MoBr adsorbed on Si-terminated tetragonal MoSi2(112) precovered with 7.3 Si per nm², 1.24 nm² cell / rev-vdW-DF2 (remark: this method missed its lab check on clean surfaces; the search may have missed a lower arrangement of the layer) / E_f [reference phases: Mo(s), HBr(g), H₂(g)]: -1.54 eV / adsorption energy penalty vs. the clean surface (positive = weaker binding): 0.01 eV
dissociation of an isolated CH₃Br molecule into CH₂Br and H⁻ upon capture of a free electron / B2GP-PLYP-D3(BJ)//ωB97X-D3(BJ) (remark: not checked against measurements) / thermochemical threshold at 0 K: 3.68 eV
gaseous RuCl3, name: ruthenium trichloride / binary-encounter-Bethe (BEB) theory on Hartree-Fock orbitals with an ωB97M-V threshold (remark: not checked against measurements; Hartree-Fock's electronic state may differ from DFT's) / total electron-impact ionization cross section at 10 eV: 0.0108 Å² / total electron-impact ionization cross section at 12 eV: 0.242 Å² / total electron-impact ionization cross section at 15 eV: 1.50 Å² / total electron-impact ionization cross section at 20 eV: 4.63 Å² / total electron-impact ionization cross section at 30 eV: 8.88 Å² / total electron-impact ionization cross section at 50 eV: 12.4 Å²
reaction CH₃CH₂OH* + F* → CH₃CH₂O* + HF* on the Ru(0001) surface / harmonic transition-state theory on rev-vdW-DF2 (remark: this method missed its lab check on barriers) / log₁₀(k_−1/s⁻¹), reverse step, per site with θ = 1 for each reacting adsorbate, T = 300 °C: 11.3